Calculated properties

HSE06 gives Si on Se's site in As2Se3 in C2/m (on the 4i site with 3 As neighbours at a mean 2.64 Å) a distance from the Si atom to its nearest neighbour, Se (charge 0) of 2.35 Å, a displacement of the Si atom from the lattice site (charge 0) of 0.91 Å, a distance from the Si atom to its nearest neighbour, As (charge -2) of 2.40 Å and a displacement of the Si atom from the lattice site (charge -2) of 0.18 Å.